Computed values

| compound | space group | system | functional | remark | vacuum work function [eV] |
|---|---|---|---|---|---|
| RuIr3Co | - | thin (001)-oriented layer, about 10 Å thick, orientation given in the ordered crystal's axes, with copper in place of the outermost iridium | r²SCAN | doubtful | 4.74 |
| monoclinic EuGa(0 0 1) slab | C2/m, #12 | 5.2 Å thick | GGA-PBEsol | - | 2.75 |
| hexagonal Zr3RhNi2Ga3(10-10) slab | P-62m, #189 | 12.0 Å thick | HISS | - | 4.02 |
| Rh3Ga | - | (111) film, about 13 Å thick, with Pt for the outermost Ga | HSE12s | - | 5.17 |
| Ir4Co | - | thin (0001)-oriented layer, ~11 Å slab cut parallel to {111} of the cubic parent structure, with Rh occupying the outermost Ir sites | LDA | - | 5.49 |
| Ca6Pt5Ag | - | thin (010)-oriented layer, ~7 Å slab cut parallel to {110} of the cubic parent structure, with Sr occupying the outermost Ca sites | r²SCAN | doubtful | 2.40 |
| IrCu2 | P-3m1 | (0001) surface, 6.3 Å film | WC | - | 5.20 |
| tetragonal CrMn2Ni(1 1 0) slab | P4/mmm, #123 | 8.2 Å thick | r²SCAN | doubtful | 4.87 |
| monoclinic Ag5Al6(1 0 0) slab | C2/m, #12 | 9.3 Å thick | HSE06 | - | 4.11 |
| SrPt2GaAl | I-4m2 | (100) surface, 6.3 Å film | GGA-PBEsol | - | 3.73 |
| V3Al | Cmmm | (010) surface, 8.5 Å film | r²SCAN | - | 4.63 |
| trigonal Nb3S4 | P-3m1, #164 | freestanding sheet, 2 ML | r²SCAN+D3(BJ) | - | 5.81 |